formula & symmetry & case & experiment & method & remark & result \\
\hline
defect stannite zinc indium selenide & - & - & - & r2SCAN meta-GGA & - & mean electron effective mass 0.14 m_e \\
ZnIn$_2$S$_4$ (zinc indium sulfide) & - & atomically thin sheet, +1.2% in-plane biaxial strain & - & PBE+rVV10L & doubtful & work function 4.45 eV \\
Al$_5$GaAs$_5$P & Cm, no. 8 & - & - & PET-OMat-S (machine-learned potential) & - & formation energy -0.18 eV/atom \\
MnSe (manganese selenide) & R-3m, no. 166 & point defect Cl$_{\mathrm{Se}}$, substitution level 1/14 & undoped MnSe (NaCl type, Fm-3m): band gap 2.5 eV & DFT (PBEsol) & - & calculated widest gap near the Fermi level 0.532 eV; calculated gap between filled and empty levels 0.000 eV \\
vacancy-ordered double perovskite cesium tin(IV) iodide & - & (111) surface, 13.9 Å thick layer & - & PBE0@PBE & - & electron affinity 4.87 eV \\
Al$_6$GaPAs$_6$ & P1, no. 1 & neutral point defect Vac$_{\mathrm{Al}}$ (site 2 of 6), 28-atom cell, chemical potentials of the pure elements & - & SevenNet-0 (machine-learned potential) & - & formation energy 2.75 eV \\
Sn$_2$SSe$_3$ & Cm, no. 8 & - & - & PET-OMat-S+D3(BJ) (machine-learned potential) & - & formation energy -0.42 eV/atom \\
Zn$_2$CdMgSi$_2$O$_8$ & C2, no. 5 & - & - & DFT (PBEsol) & - & density 4.485 g/cm³; mean distance to the nearest neighbour 1.748 Å; lattice constant a 9.668 Å; lattice constant b 6.984 Å; lattice constant c 6.581 Å; β of the conventional cell 131.2 ° \\
SnS$_2$ (tin disulfide) & I4$_1$/amd, no. 141 & point defect N$_{\mathrm{S}}$, substitution level 1/16 & - & r2SCAN meta-GGA & doubtful & largest spin moment on one atom 0.604 μB \\
TaWGe2Si2 & C2/m & (100) surface, 8.2 Å film & - & DFT (PBEsol) & - & work function 4.37 eV \\
AlTh$_2$ & - & (101)-oriented slab, with a thickness of about 11 Å & - & optB86b-vdW & - & calculated band gap 0.00 eV \\
WPSb & Cmc21 & (010) surface, 12.1 Å film & - & r2SCAN+rVV10 & doubtful: it includes the strain energy of another functional's geometry & surface energy 1.24 J/m2 \\
CdSnO3 & C2/m & neutral Sn vacancy, 30-atom cell & - & DFT (PBE) & - & mean outward shift of the defect site's first shell of neighbours 0.211 Å; largest shift of a host atom 0.656 Å \\
corundum-type indium oxide & R-3c, no. 167 & - & - & DFT-LDA & doubtful & hole mass (harmonic mean over directions) 1.631 m_e \\
Li3Sb & Pm-3m & neutral Li vacancy (site 2 of 2), 32-atom cell, Li-rich & - & DFT (PBEsol) & - & formation energy 1.06 eV \\
In5Al3P4As4 & P1 & Sn substituting for In (site 2 of 5), 1 in 10 & - & DFT (PBE) & doubtful: it includes the strain energy of another functional's geometry & substitution energy 0.94 eV \\